Calculated properties

beta-gallium oxide, Fe-for-Ga substitution paired with an Al-for-Ga substitution, charge 0, spin 5/2, on the Ga site with 6 O at a mean 2.00 Å and the Ga site with 6 O at a mean 2.00 Å, about C1 symmetry, nucleus: O with 1 Ga at 1.84 Å, 1 Al at 1.89 Å and 1 Fe at 1.96 Å, 1.96 Å from the atom with the most spin; r2SCAN on HSE06 geometries (remark: in a test radical the isotropic part was over 25% off the all-electron value); isotropic ¹⁷O hyperfine coupling a: -15.2 MHz; axial ¹⁷O hyperfine coupling b (A∥ = a + 2b): -2.59 MHz
HfSiO4 [I41/amd], Si on Hf's site next to Ti on Hf's site, charge +1, spin 1/2, about C1 symmetry, nucleus: O with 1 Si at 1.64 Å and 2 Hf at 2.14 to 2.24 Å, 2.54 Å from the atom with the most spin; HSE; isotropic ¹⁷O hyperfine coupling a: -16.5 MHz; axial ¹⁷O hyperfine coupling b (A∥ = a + 2b): -15.5 MHz; net spin on the atom (in its Voronoi cell): 0.087 electrons; net s spin on the atom (in its PAW sphere): 0.003 electrons; net p spin on the atom (in its PAW sphere): 0.078 electrons